Calculated properties

- K2Fe4O7 in P-31m: r2SCAN+U, at 300 K with vibrations mean atomic volume at T = 300 K including lattice vibrations from r2SCAN with a Hubbard U correction 12.56 A^3/atom